Calculated properties

crystal	symmetry	method	remark	formation energy [eV/atom]
Zr-V-Fe-Co compound ZrVFe₃Co	No. 160	DFT-r2SCAN	doubtful: it includes the strain energy of another functional's geometry	0.00
Ca-Pd-Pt-Zn compound Ca₄Pd₃PtZn₂	No. 5	DFT-PBEsol	-	-0.71
Ta₂CoPt₂CuAl₂	No. 115	MACE-MPA-0 (machine-learned potential)	-	-0.48
W2TaSe4Te2	P3m1	rVV10	-	-0.31